compound	symmetry	functional	result
tetragonal InTi$_2$ZrB	No. 123	HSE06	elastic constant C$_{33}$ 318.8 GPa; elastic constant C$_{44}$ 77.97 GPa; Poisson's ratio (Hill) 0.199; polycrystalline longitudinal sound velocity 6.682 km s⁻¹; v$_t$ (polycrystal) 4.096 km s⁻¹; θ$_D$^el 520.4 K
tetragonal Ti$_3$TaC$_2$N$_2$	No. 139	PBEsol	elastic constant C$_{33}$ 660.7 GPa; elastic constant C$_{44}$ 188.6 GPa; Poisson's ratio (Hill) 0.211; polycrystalline longitudinal sound velocity 8.654 km s⁻¹; v$_t$ (polycrystal) 5.236 km s⁻¹; θ$_D$^el 802.6 K
tetragonal SnZr$_2$	No. 140	PBEsol	elastic constant C$_{33}$ 228.0 GPa; elastic constant C$_{44}$ 92.93 GPa; directionally averaged bare plasma frequency 3.349 eV; Drude plasma frequency for light polarized in the basal plane 2.768 eV; Drude plasma frequency for light polarized along c 4.281 eV; orientation-averaged ρλ product 22.08 10⁻¹⁶ Ω m²
tetragonal In$_4$AgNi	No. 123	BLYP	elastic constant C$_{33}$ 62.35 GPa; elastic constant C$_{44}$ 15.45 GPa; Poisson's ratio (Hill) 0.315; polycrystalline longitudinal sound velocity 3.026 km s⁻¹; v$_t$ (polycrystal) 1.573 km s⁻¹; θ$_D$^el 179.0 K
hexagonal HgP$_2$	No. 194	r2SCAN+D3(BJ)	elastic constant C$_{33}$ 32.47 GPa; elastic constant C$_{44}$ 5.02 GPa; Poisson's ratio (Hill) 0.261
tetragonal Rh$_4$YP$_3$	No. 123	PBEsol	elastic constant C$_{33}$ 344.8 GPa; elastic constant C$_{44}$ 72.57 GPa; Poisson's ratio (Hill) 0.307; polycrystalline longitudinal sound velocity 6.212 km s⁻¹; v$_t$ (polycrystal) 3.278 km s⁻¹; θ$_D$^el 446.3 K
rhombohedral Al$_2$RaBr$_6$	No. 146	HSE06+D3(BJ)	elastic constant C$_{33}$ 20.69 GPa; elastic constant C$_{44}$ 4.34 GPa; Poisson's ratio (Hill) 0.358
trigonal Pt$_2$LaSrP$_2$	No. 164	PBEsol	elastic constant C$_{33}$ 132.6 GPa; elastic constant C$_{44}$ 40.59 GPa; directionally averaged bare plasma frequency 3.716 eV; Drude plasma frequency for light polarized in the basal plane 4.520 eV; Drude plasma frequency for light polarized along c 0.747 eV; orientation-averaged ρλ product 26.61 10⁻¹⁶ Ω m²
tetragonal V$_4$Ti$_4$C$_3$N	No. 107	PBEsol	elastic constant C$_{33}$ 374.2 GPa; elastic constant C$_{44}$ 131.9 GPa; Poisson's ratio (Hill) 0.254; polycrystalline longitudinal sound velocity 8.566 km s⁻¹; v$_t$ (polycrystal) 4.918 km s⁻¹; θ$_D$^el 726.9 K
rhombohedral Nb$_6$C$_3$N	No. 146	PBEsol	elastic constant C$_{33}$ 434.9 GPa; elastic constant C$_{44}$ 120.3 GPa; Poisson's ratio (Hill) 0.303; polycrystalline longitudinal sound velocity 7.472 km s⁻¹; v$_t$ (polycrystal) 3.974 km s⁻¹; θ$_D$^el 568.2 K
tetragonal Mn$_3$Nb$_2$V	No. 123	PBEsol	elastic constant C$_{33}$ 468.6 GPa; elastic constant C$_{44}$ 67.12 GPa; Poisson's ratio (Hill) 0.321; polycrystalline longitudinal sound velocity 6.660 km s⁻¹; v$_t$ (polycrystal) 3.419 km s⁻¹; θ$_D$^el 483.8 K
hexagonal ZrYB$_4$	No. 191	PBEsol	elastic constant C$_{33}$ 393.2 GPa; elastic constant C$_{44}$ 213.2 GPa; Poisson's ratio (Hill) 0.133; polycrystalline longitudinal sound velocity 9.174 km s⁻¹; v$_t$ (polycrystal) 5.969 km s⁻¹; θ$_D$^el 879.1 K
SrCd2H6	P-31m	PBEsol	elastic constant C$_{33}$ 45.09 GPa; elastic constant C$_{44}$ 18.53 GPa; Γ-point frequency of the computational cell's topmost phonon branch 1284 cm-1; Poisson's ratio (Hill) 0.387; polycrystalline longitudinal sound velocity 3.447 km s⁻¹; v$_t$ (polycrystal) 1.478 km s⁻¹
trigonal ThAg$_2$Br$_6$	No. 162	rVV10	elastic constant C$_{33}$ 28.64 GPa; elastic constant C$_{44}$ 5.65 GPa; Poisson's ratio (Hill) 0.341
hexagonal Al$_3$Cu$_2$La	No. 191	AM05	elastic constant C$_{33}$ 203.7 GPa; elastic constant C$_{44}$ 81.34 GPa; Poisson's ratio (Hill) 0.229; polycrystalline longitudinal sound velocity 5.788 km s⁻¹; v$_t$ (polycrystal) 3.430 km s⁻¹; θ$_D$^el 437.1 K
tetragonal Ni$_2$FeY$_3$	No. 123	PBEsol	elastic constant C$_{33}$ 162.0 GPa; elastic constant C$_{44}$ 34.51 GPa; Poisson's ratio (Hill) 0.311; polycrystalline longitudinal sound velocity 4.749 km s⁻¹; v$_t$ (polycrystal) 2.487 km s⁻¹; θ$_D$^el 315.0 K
tetragonal Ga$_3$Ni$_2$Co	No. 123	AM05	elastic constant C$_{33}$ 204.3 GPa; elastic constant C$_{44}$ 107.5 GPa; Poisson's ratio (Hill) 0.362; polycrystalline longitudinal sound velocity 5.338 km s⁻¹; v$_t$ (polycrystal) 2.484 km s⁻¹; θ$_D$^el 367.1 K
WTi4C5	I4/m	PBEsol	elastic constant C$_{33}$ 669.8 GPa; elastic constant C$_{44}$ 196.8 GPa; Poisson's ratio (Hill) 0.201; polycrystalline longitudinal sound velocity 9.017 km s⁻¹; v$_t$ (polycrystal) 5.516 km s⁻¹; θ$_D$^el 844.5 K
hexagonal PdNbSi	No. 194	PBEsol	elastic constant C$_{33}$ 253.5 GPa; elastic constant C$_{44}$ 72.04 GPa; directionally averaged bare plasma frequency 3.297 eV; Drude plasma frequency for light polarized in the basal plane 3.192 eV; Drude plasma frequency for light polarized along c 3.498 eV; orientation-averaged ρλ product 16.39 10⁻¹⁶ Ω m²
rhombohedral Ge$_2$MnSe$_4$	No. 166	rVV10	elastic constant C$_{33}$ 35.83 GPa; elastic constant C$_{44}$ 8.17 GPa; maximum site-projected spin moment 3.232 Bohr magnetons; Poisson's ratio (Hill) 0.284
tetragonal Cu$_2$AgSbSe$_4$	No. 121	PBEsol	elastic constant C$_{33}$ 78.03 GPa; elastic constant C$_{44}$ 24.95 GPa; Poisson's ratio (Hill) 0.370; polycrystalline longitudinal sound velocity 3.865 km s⁻¹; v$_t$ (polycrystal) 1.756 km s⁻¹; θ$_D$^el 205.7 K
tetragonal Hg$_5$S$_4$Se	No. 139	PBEsol	elastic constant C$_{33}$ 102.8 GPa; elastic constant C$_{44}$ 22.34 GPa; Poisson's ratio (Hill) 0.368; polycrystalline longitudinal sound velocity 3.358 km s⁻¹; v$_t$ (polycrystal) 1.533 km s⁻¹; θ$_D$^el 186.6 K
tetragonal BiAg$_3$Se$_4$	No. 121	PBEsol	elastic constant C$_{33}$ 60.26 GPa; elastic constant C$_{44}$ 14.61 GPa; Poisson's ratio (Hill) 0.417; polycrystalline longitudinal sound velocity 3.235 km s⁻¹; v$_t$ (polycrystal) 1.218 km s⁻¹; θ$_D$^el 136.7 K
tetragonal Zn$_6$NbTi	No. 123	PBEsol	elastic constant C$_{33}$ 177.2 GPa; elastic constant C$_{44}$ 93.49 GPa; Poisson's ratio (Hill) 0.280; polycrystalline longitudinal sound velocity 5.283 km s⁻¹; v$_t$ (polycrystal) 2.920 km s⁻¹; θ$_D$^el 397.8 K